monoclinic lithium manganese bromide (Li2MnBr5) [Cm, monoclinic], germanium-for-manganese substitution, 1 in every 4 substituted / PBEsol (remark: doubtful: the moment doesn't fit the electron count, so bands are partly filled on this k-mesh) / total spin moment per cell: 4.333 Bohr magnetons / maximum spin magnetic moment on a single atom: 3.672 Bohr magnetons
SrCaMo2O8 [I-4m2], neutral Mo vacancy (site 2 of 2), 36-atom cell / LDA / total spin moment per cell: 6 Bohr magnetons / maximum spin magnetic moment on a single atom: 1.413 Bohr magnetons
rhombohedral sodium scandium indium chloride (NaScIn2Cl6) [R3, rhombohedral], neutral scandium antisite on the indium site (site 1 of 2), supercell of 30 atoms / PBEsol+SOC (remark: doubtful: the moment doesn't fit the electron count, so bands are partly filled on this k-mesh) / total spin moment per cell: 1.66 Bohr magnetons / maximum spin magnetic moment on a single atom: 0.587 Bohr magnetons / magnitude of the largest atomic orbital magnetic moment: 0.029 Bohr magnetons
CaB2SnO6 [R-3], neutral Ca vacancy, 40-atom cell / PBEsol / total spin moment per cell: 2 Bohr magnetons / maximum spin magnetic moment on a single atom: 0.110 Bohr magnetons
rhombohedral magnesium indium gallium oxide (Mg2In3GaO8) [R-3m, rhombohedral], lead-for-indium substitution, 1 in every 12 substituted / r2SCAN / total spin moment per cell: 0.926 Bohr magnetons / maximum spin magnetic moment on a single atom: 0.174 Bohr magnetons
tetragonal Fe2PtNi intermetallic [I4/mmm, tetragonal], aluminum-for-iron substitution, 1 in every 16 substituted / HSE06 (remark: doubtful) / total spin moment per cell: 54.81 Bohr magnetons
half-Heusler TiPtGe [F-43m], Lu substituting for Pt, 1 in 8 / PBEsol / total spin moment per cell: 3 Bohr magnetons / maximum spin magnetic moment on a single atom: 1.080 Bohr magnetons
tetragonal Rb4SSe [P4/mmm, tetragonal], chlorine-for-sulfur substitution, dopant: Cl, 12.5% / ωB97X (remark: doubtful) / total spin moment per cell: 1 Bohr magnetons
monoclinic HfZrS2Se2 [P2/m, monoclinic], bismuth-for-selenium substitution (next to 3 Zr), 1 in every 8 substituted / r2SCAN+rVV10 (remark: doubtful) / total spin moment per cell: 0.105 Bohr magnetons / maximum spin magnetic moment on a single atom: 0.041 Bohr magnetons
trigonal K2SO3 [P-3m1, trigonal], barium-for-potassium substitution (site 3 of 3), 1 in every 12 substituted / r2SCAN / total spin moment per cell: 1 Bohr magnetons / maximum spin magnetic moment on a single atom: 0.158 Bohr magnetons
scheelite-type BaWO4, germanium-for-tungsten substitution, dopant: Ge, 12.5% / r2SCAN / total spin moment per cell: 2 Bohr magnetons / maximum spin magnetic moment on a single atom: 0.416 Bohr magnetons
monoclinic sodium lithium ruthenium oxide (Na2Li2RuO4) [C2/m, monoclinic], magnesium-for-lithium substitution, 1 in every 6 substituted / PBEsol (remark: not the ground state) / total spin moment per cell: 5 Bohr magnetons / maximum spin magnetic moment on a single atom: 1.013 Bohr magnetons
monoclinic RbEuAsS3 [P21/c, monoclinic], sodium-for-rubidium substitution, 1 in every 4 substituted / r2SCAN / total spin moment per cell: 28 Bohr magnetons / maximum spin magnetic moment on a single atom: 6.528 Bohr magnetons
orthorhombic yttrium scandium indium nitride (Y2Sc4InN7) [Imm2, orthorhombic], neutral scandium vacancy (site 2 of 4), supercell of 28 atoms / SCAN (remark: doubtful: the moment doesn't fit the electron count, so bands are partly filled on this k-mesh) / total spin moment per cell: 2.723 Bohr magnetons / maximum spin magnetic moment on a single atom: 0.407 Bohr magnetons
tetragonal BeAg2GeSe4 [I-4, tetragonal], bismuth-for-selenium substitution, 1 in every 16 substituted / AM05 / total spin moment per cell: 1 Bohr magnetons / maximum spin magnetic moment on a single atom: 0.356 Bohr magnetons
tetragonal tungsten oxide (WO3) [P-421m, tetragonal], rhenium-for-tungsten substitution, 1 in every 8 substituted / r2SCAN+rVV10 (remark: doubtful: the cell isn't fully relaxed) / total spin moment per cell: 0.333 Bohr magnetons / maximum spin magnetic moment on a single atom: 0.059 Bohr magnetons
orthorhombic calcium manganese oxide (Ca3Mn2O7) [Cmc21, orthorhombic], hydrogen-for-oxygen substitution (site 3 of 4), 1 in every 28 substituted / r2SCAN+rVV10 (remark: not the ground state) / total spin moment per cell: 25 Bohr magnetons / maximum spin magnetic moment on a single atom: 2.854 Bohr magnetons
orthorhombic indium gallium aluminum nitride (In2GaAlN4) [Amm2, orthorhombic], neutral indium vacancy, supercell of 32 atoms / PBEsol / total spin moment per cell: 3 Bohr magnetons / maximum spin magnetic moment on a single atom: 0.574 Bohr magnetons
rhombohedral Al3BP2As2 [R3m, rhombohedral], neutral boron vacancy, supercell of 32 atoms / GAM / total spin moment per cell: 1.002 Bohr magnetons / maximum spin magnetic moment on a single atom: 0.120 Bohr magnetons
cubic BNbO4 [F-43m, cubic], phosphorus-for-oxygen substitution, 1 in every 16 substituted / TASK / total spin moment per cell: 0.997 Bohr magnetons / maximum spin magnetic moment on a single atom: 0.388 Bohr magnetons
trigonal titanium manganese telluride (TiMnTe4) [P-3m1, trigonal], neutral titanium antisite on the tellurium site (next to 3 Mn), supercell of 24 atoms / HSE06 (remark: doubtful) / total spin moment per cell: 12.45 Bohr magnetons / maximum spin magnetic moment on a single atom: 3.937 Bohr magnetons
triclinic potassium chromium oxide (KCr3O8) [P-1, triclinic], neutral chromium vacancy (6-fold site), supercell of 36 atoms / r2SCAN+rVV10 / total spin moment per cell: 3 Bohr magnetons / maximum spin magnetic moment on a single atom: 1.418 Bohr magnetons
monoclinic Ge11Si5 [Cm, monoclinic], neutral silicon vacancy (site 3 of 5), supercell of 48 atoms / r2SCAN+rVV10 (remark: doubtful) / total spin moment per cell: 0.214 Bohr magnetons / maximum spin magnetic moment on a single atom: 0.021 Bohr magnetons
hexagonal Sr3CoC3N3 [P63/m, hexagonal], iron-for-cobalt substitution, 1 in every 4 substituted / r2SCAN / total spin moment per cell: 1 Bohr magnetons / maximum spin magnetic moment on a single atom: 1.069 Bohr magnetons